| crystal | system | method | remark | E_B(Hf 4f7/2) (adsorbate-free surface E_vac = 0, calibrated to one experimental line) [eV] |
|---|---|---|---|---|
| clean m-HfO2(001) | surface Hf atom (bonded to 6 O, and to Cl of the adsorbate; 1.1 Å below the adsorbate-free surface's top heavy atom) beside intact adsorbed ZrCl4, θ = 0.95 nm⁻² | PBEsol ΔSCF on r2SCAN+rVV10 geometries | its lab check passed, but had no case like this; the surface is metastable, as it has a lower form; partly dissociated, with a bond stretched by over 18%; its calibration, in a metal, may not carry over; a bond of the surface opens; less sure for a transition metal in a compound | 21.90 |